- CrO3 in Ama2, -3.6% biaxial strain in the (001) plane: DFT (PBE) hole mass (harmonic mean over directions) 2.547 m_e
- rhombohedral LaCo3B4O12 in No. 155: DFT-LDA (remark: doubtful) hole mass (harmonic mean over directions) 2.126 m_e
- ZrSSe, atomically thin sheet: GFN1-xTB (tight binding) hole mass (harmonic mean over directions) 0.484 m_e
- Sn2OF2 in C2/m, +1% biaxial strain in the (001) plane, other dimensions held: r2SCAN+rVV10 (remark: doubtful: the k-points may have missed a band edge, or a crossing of bands) hole mass (harmonic mean over directions) 0.969 m_e
- SrPbSe2 in R-3m: WC hole mass (harmonic mean over directions) 0.322 m_e
- rhombohedral ZnSiN2 in No. 160: DFT (PBE) hole mass (harmonic mean over directions) 0.527 m_e, shear modulus (Hill average) 89.93 GPa, Young's modulus (Hill average) 228.9 GPa, elastic constant C11 313.3 GPa, elastic constant C12 109.9 GPa
- SnGeSi2O8 in Imm2: DFT (PBEsol) hole mass (harmonic mean over directions) 1.321 m_e
- Bi2CrO6 in I-42m: RPBE (remark: doubtful) hole mass (harmonic mean over directions) 4.923 m_e
- tetragonal barium tin titanium oxide Ba3Sn2TiO9 in No. 123, under biaxial strain of +0.8% in the (100) plane: DFT (PBEsol) (remark: doubtful) hole mass (harmonic mean over directions) 1.765 m_e
- InGaS2 in R3m: LDA (VWN) hole mass (harmonic mean over directions) 0.250 m_e
- monoclinic WO3 in No. 14, uniaxial strain ε = -2.4% along [100]: DFT (PBE) (remark: doubtful) hole mass (harmonic mean over directions) 2.194 m_e, uniaxial stress, positive in tension -1.186 GPa
- tetragonal BaHfO2S in No. 123: DFT (PBEsol) (remark: doubtful) hole mass (harmonic mean over directions) 1.583 m_e
- trigonal ordered SnS1.5Se0.5 in No. 156: optB88-vdW (remark: doubtful) hole mass (harmonic mean over directions) 1.492 m_e
- rhombohedral BiFeO3 in No. 161, under biaxial strain of +1.5% in the (0001) plane: TPSS hole mass (harmonic mean over directions) 3.410 m_e, largest spin moment on one atom 3.762 μB [experiment: unstrained BiFeO3 (perovskite, R3c): ordered moment = 3.7 μB (for Fe, neutron diffraction)]
- In3AlP2As2 in R3m, -1.5% uniaxial strain along [1-100]: DFT (PBE) (remark: doubtful: the gap is so narrow that the bands may be inverted) hole mass (harmonic mean over directions) 0.081 m_e
- zinc-blende CuBr: PBE+U hole mass (harmonic mean over directions) 0.628 m_e, shear modulus (Hill average) 11.64 GPa, Young's modulus (Hill average) 31.55 GPa, elastic constant C11 44.92 GPa, elastic constant C12 32.04 GPa [experiment: hole mass = 1.4 m_e, C11 = 43.5 GPa, C12 = 34.9 GPa]
- tetragonal ordered Na2S0.5Se0.5 in No. 123, under biaxial strain of +1% in the (001) plane: DFT (PBEsol) (remark: doubtful) hole mass (harmonic mean over directions) 0.825 m_e
- orthorhombic CaTeO4 in No. 63: DFT (PBEsol) hole mass (harmonic mean over directions) 3.032 m_e, shear modulus (Hill average) 20.79 GPa, Young's modulus (Hill average) 54.64 GPa, Poisson's ratio (Hill average) 0.314, longitudinal speed of sound in a polycrystal 4.257 km/s
- tetragonal ordered Cd0.8Zn0.2Se in No. 119, uniaxial strain ε = +1.6% along [001]: mBJ hole mass (harmonic mean over directions) 0.412 m_e
- hexagonal BN, uniaxial strain ε = -1.6% along [1-100]: rev-vdW-DF2 (remark: doubtful) hole mass (harmonic mean over directions) 1.148 m_e
- orthorhombic ordered Sn0.5Si0.5O2 in No. 31, using the GeSiO4 cell parameters: DFT (PBE) hole mass (harmonic mean over directions) 1.691 m_e
- ZrTi3O8 in P-4m2, -3.6% biaxial strain in the (110) plane, other dimensions held: GLLB-SC (remark: doubtful) hole mass (harmonic mean over directions) 2.054 m_e
- trigonal ordered GaP0.25As0.75 in No. 156: DFT (PBE) hole mass (harmonic mean over directions) 0.086 m_e
- rhombohedral CsKH6SnO6 in No. 146, ε_biax = +3% in the (0001) plane, all other strains zero: GLLB-SC (remark: doubtful) hole mass (harmonic mean over directions) 4.197 m_e
- Rb2CsScF6 in I4/m: DFT (PBEsol) (remark: doubtful) hole mass (harmonic mean over directions) 3.612 m_e
- cubic PbF2, under biaxial strain of -2.4% in the (001) plane: DFT (PBEsol) (remark: doubtful) hole mass (harmonic mean over directions) 3.211 m_e
- tetragonal ordered CaHf0.5Zr0.5O3 in No. 123: SCAN (remark: doubtful) hole mass (harmonic mean over directions) 1.295 m_e
- rhombohedral bismuth iron aluminum oxide Bi2FeAlO6 in No. 148: DFT (PBE) (remark: doubtful) hole mass (harmonic mean over directions) 4.445 m_e
- CuAu-ordered AlInAs2 in P-4m2: GLLB-SC hole mass (harmonic mean over directions) 0.173 m_e
- rhombohedral ordered MgSn0.5Si0.5O3 in No. 146: r2SCAN+rVV10 (remark: doubtful) hole mass (harmonic mean over directions) 2.025 m_e
- trigonal B3PAsSb in No. 156: GLLB-SC hole mass (harmonic mean over directions) 0.275 m_e
- GaAl6Sb7 in R3m: DFT (r2SCAN) hole mass (harmonic mean over directions) 0.166 m_e